DFT results

| Compound | Space group | Theory | Remark | net spin moment [μ_B/atom] |
|---|---|---|---|---|
| UMg2Rh5 | I4/mmm, No. 139 | r2SCAN | - | 0.03 |
| Ti2PtAl | I4/mmm, No. 139 | r2SCAN | - | 0.00 |
| CoGa2Se4 | P-3m1, No. 164 | r2SCAN+rVV10 | the magnetic order is undecided | 0.14 |
| BiAsSe3 | Pnma, No. 62 | rev-vdW-DF2 | - | 0.00 |
| La2Pt4ZnSi3 | P-4m2, No. 115 | r2SCAN+rVV10 | - | 0.00 |
| Ag3BiSe4 | P21/c, No. 14 | r2SCAN+rVV10 | - | 0.00 |
| Cs2CaBr4 | I4/mmm, No. 139 | r2SCAN | - | 0.00 |
| Ni2TaGa | Fm-3m, No. 225 | r2SCAN+rVV10 | - | 0.00 |
| DyNi2B2C | I4/mmm, No. 139 | r2SCAN | 4f moments left out | 0.00 |
| Sr3TiVO7 | I4mm | r2SCAN+U | the magnetic order is undecided | 0.00 |
| Pb15Zr16WO48 | P1, No. 1 | r2SCAN | - | 0.00 |
| AgIn2SbTe2 | I-4m2, No. 119 | r2SCAN | - | 0.00 |
| La3Sb2S | P-3m1, No. 164 | r2SCAN+rVV10 | - | 0.00 |
| Sc8Se3S4 | C2/m, No. 12 | r2SCAN+rVV10 | - | 0.00 |
| Zr3Si | P42/n, No. 86 | r2SCAN | - | 0.00 |
| Zr3WN6 | Cmc21, No. 36 | r2SCAN+rVV10 | - | 0.00 |
| In6Se3S2 | R-3m, No. 166 | r2SCAN+rVV10 | - | 0.00 |
| Ca2SnGeSi2O10 | P-1, No. 2 | r2SCAN | - | 0.00 |
| FeCr8Mo7F48 | R-3 | r2SCAN+U | - | 0.03 |
| ThZr3N | Pmn21 | r2SCAN | - | 0.00 |
| CaPb3Te4 | Cmmm, No. 65 | r2SCAN+rVV10 | - | 0.00 |
| BaPb3O4 | P-3m1, No. 164 | r2SCAN+rVV10 | - | 0.00 |
| double perovskite Ba2NiWO6 | - | HSE06 | - | 0.00 |
| Ba6Hf5S16 | I4/mmm, No. 139 | r2SCAN+rVV10 | - | 0.00 |